DFT results

Crystal & Case & Theory & Remark & Transition-state energy relative to the adsorbed reactant [eV] & ΔE_TS relative to the clean surface (gas-phase reference for both) [eV] \\
\hline
HCOOH(ads) → CHOH(ads) + O(ads) on Ru(0001) at a Cl precoverage of 5.9 nm⁻² & lateral cell area: 1.02 nm² & optB88-vdW//rev-vdW-DF2 & the same calculation in rev-vdW-DF2 missed its lab check on clean surfaces' barriers & 1.12 & 0.41 \\